Calculated properties

clean (110) surface of tungsten, reaction HfCl4 → HfCl3* + Cl* at a full inhibitor layer of tris(dimethylamino)(methyl)silane (bound by SiMe(NMe2)3 → SiC5H15N2* + C2H6N*; 1.3 per nm²), 1.48 nm² supercell, gas pressure 10 Pa
functional: transition-state theory on optB88-vdW//r²SCAN+rVV10
remark: not checked against measurements; a higher saddle may lie on the way; a product has no bond to the surface, and might desorb; from a constrained structure, not a true saddle; other bonds change too; the inhibitors move aside, over an unknown barrier; the top may be a constrained point on the way into the layer; with estimated vibrations
log10 of the reverse rate constant in s⁻¹ (250 °C): -4.4